DFT results

* inward F diffusion at Mo(111), the most weakly bound atom of an adsorbed layer of 9.7 F atoms/nm² (5 per cell), with the others left on the surface, from its most stable site up to 2.15 Å deep to that 2.15 to 4.3 Å deep: BEEF-vdW + harmonic transition-state theory on rescaled rev-vdW-DF2 geometries and vibrations (remark: not checked against measurements; metastable, as a structure with another adatom moved lies lower) log₁₀(k/s⁻¹) at 200 °C 9.2, log₁₀(k/s⁻¹) at 300 °C 9.8, log₁₀(k/s⁻¹) at 400 °C 10.3
* inward diffusion of F at the W(100) surface, 1.2 F atoms/nm², from its most stable site on the surface to that up to 2.15 Å deep: r²SCAN+rVV10 + harmonic transition-state theory on rescaled rev-vdW-DF2 geometries and vibrations (remark: not checked against measurements) log₁₀(k/s⁻¹) at 200 °C -64.1, log₁₀(k/s⁻¹) at 300 °C -50.8, log₁₀(k/s⁻¹) at 400 °C -41.5